r²SCAN run on FeCo6P4 (P-6m2, No. 187), platinum at the cobalt position (4-fold site), 1 in 18 (remark: not the ground state; doubtful: the cells may be in different spin or electronic states, so their differences needn't come from the stated change) finished: ΔE_sub = 0.6 eV
SOGGA run on CaWO4 (I41/a), Sc substituting for W, 1 in 8 (remark: doubtful: it includes the strain energy of another functional's geometry) finished: ΔE_sub = 4.9 eV
rMS-RPBEl run on zirconium tritelluride (ZrTe3) (P21/m, No. 11), selenium at the tellurium position (site 3 of 3), 1 in 24 (remark: doubtful: it includes the strain energy of another functional's geometry) finished: ΔE_sub = -0.1 eV
PET-MAD-S 1.6 (machine-learned potential) run on Ta3Al2C (P4132), Cl substituting for C, 1 in 4 finished: ΔE_sub = 3.1 eV
DFT-LDA run on Y4As3Te (Pmmm, No. 47), selenium at the tellurium position, 1 in 4 (remark: doubtful: it includes the strain energy of another functional's geometry) finished: ΔE_sub = -1.1 eV
BEEF-vdW run on Ag4Zn (C2/m, No. 12), platinum at the silver position, 1 in 24 (remark: doubtful: it includes the strain energy of another functional's geometry) finished: ΔE_sub = -0.4 eV
GGA-PBEsol run on In5NAs3Sb (R3m, No. 160), selenium at the antimony position, 1 in 4 finished: ΔE_sub = -1.0 eV
r²SCAN+D3(BJ)-ATM run on LuAgTe2 (P-3m1), I substituting for Te, 1 in 18 finished: ΔE_sub = 0.4 eV